Computed values

According to the study of doping limits (r2SCAN, against HSE06's band edges), AlIn2Sb3 [I-4m2] has a n-type doping limit below the conduction-band bottom of -0.44 eV and a p-type doping limit above the valence-band top of -0.67 eV.